{"compound": "reaction MoH2Cp2* + H* → MoH2(Cp)* + CpH* on Mo(321) precovered with 10.8 H per nm²", "system": "slab area 1.67 × 10⁻¹⁴ cm² per cell", "method": "optB88-vdW//rev-vdW-DF2", "remark": "the same calculation in rev-vdW-DF2 missed its lab check on clean surfaces' barriers; an adsorbate's ring lies on the surface, and has nearly left its metal; a lower path, on which other bonds change too, may exist; only an estimate, as no saddle converged", "activation barrier from the separately adsorbed reactants [eV]": 1.86}
{"compound": "bare Si(100), with buckled dimers (p(2×2))", "system": "reaction MoO2Cl* → MoO2* + Cl* (further dissociation; following MoO2Cl2 → MoO2Cl* + Cl*; the grafted Mo is bonded to one Si of the surface), slab model with a 1.18 nm² lateral cell", "method": "rev-vdW-DF2//r2SCAN+rVV10", "remark": "not checked against measurements; its electronic state is in doubt", "reaction energy (to the product, at the best site found) [eV]": 0.35}